{"formula": "Zr2CH2", "sg": "P-3m1", "xc": "r2SCAN+rVV10", "formation energy [eV per atom]": -0.93}
{"formula": "Mo2Be2C3", "sg": "P63/mmc", "xc": "r2SCAN meta-GGA", "density [g/cm³]": 6.69, "cohesive energy [eV/atom]": 6.17, "states at Fermi level [per eV per atom]": 0.124}
{"formula": "AcTc4Ga2", "sg": "Cmmm", "xc": "r2SCAN meta-GGA", "density [g/cm³]": 9.55, "energy above competing phases [meV/atom]": 37, "cohesive energy [eV/atom]": 5.18, "states at Fermi level [per eV per atom]": 0.73}
{"formula": "sodium persulfate (Na2S2O8)", "sg": "P-1", "xc": "r2SCAN meta-GGA", "density [g/cm³]": 2.47, "energy above competing phases [meV/atom]": 113, "cohesive energy [eV/atom]": 4.06, "experiment": "density 2.4 g/cm³ (298 K)"}